formula  case  method  remark  ⁶⁹Ga isotropic HFC constant [MHz]  principal ⁶⁹Ga hyperfine coupling constant of smallest magnitude [MHz]  ⁶⁹Ga hyperfine principal value (intermediate in magnitude) [MHz]  ⁶⁹Ga hyperfine tensor eigenvalue of greatest magnitude [MHz]
a-InGaZnO (In:Ga:Zn = 1:2:1)  Ga atom (neighbours O at 1.88, 1.89 and 1.91 Å; nearest metal Zn at 2.82 Å; 1.59 Å from the defect) with the most spin in its sphere at an O vacancy (charge +1; the missing O was bonded to 1 In and 2 Ga; nearest metals Ga at 1.6 Å, Ga at 2.8 Å, In at 2.8 Å, In at 2.9 Å and Zn at 3.2 Å)  LAK on r2SCAN geometries  not checked against measurements; a learned potential made the glass; the isotropic part lacks core polarization; this form is never the stable one in HSE06  3357  3274  3276  3520
a-InGaZnO (In:Ga:Zn = 1:3:6)  Ga atom (neighbours O at 1.82, 1.83, 1.91 and 2.21 Å; nearest metal Zn at 3.02 Å; 1.85 Å from the defect) at an O vacancy (charge +1; the missing O was bonded to 1 Ga and 2 Zn; nearest metals Zn at 1.8 Å, Ga at 1.8 Å, Ga at 2.8 Å, Zn at 2.9 Å and Zn at 3.4 Å)  r2SCAN  not checked against measurements; a learned potential made the glass; it may ionize in a larger cell; this method's Ga and In couplings were 30 to 70% too small in two measured radicals; the isotropic part lacks core polarization; this form is never the stable one in HSE06  819  783  784  889
non-crystalline Ga2O3  Ga atom (neighbours O at 1.86, 1.92, 1.95, 1.96 and 2.07 Å; nearest metal Ga at 2.87 Å; 4.39 Å from the defect) at interstitial H (charge 0; as a hydroxyl; nearest metals Ga at 2.1 Å, Ga at 2.4 Å, Ga at 2.6 Å, Ga at 2.9 Å and Ga at 3.4 Å)  LAK on r2SCAN geometries  not checked against measurements; a learned potential made the glass; the isotropic part lacks core polarization; this form is never the stable one in HSE06  22.8  21.1  22.2  25.3
a-Ga-Zn-O (cation ratio Ga:Zn = 2:1)  Ga atom (neighbours O at 1.85, 1.93, 1.93, 1.98 and 2.10 Å; nearest metal Ga at 2.83 Å; 5.07 Å from the defect) at an O vacancy holding one H (charge 0; as H on metal; the missing O was bonded to 2 Ga and 1 Zn; nearest metals Ga at 1.8 Å, Ga at 2.1 Å, Zn at 2.4 Å, Ga at 3.6 Å and Ga at 3.6 Å)  HSE06 on r2SCAN geometries  not checked against measurements; a learned potential made the glass; it may ionize in a larger cell; this method's Ga and In couplings were 30 to 70% too small in two measured radicals; the isotropic part lacks core polarization; this form is never the stable one in HSE06  116  113  114  120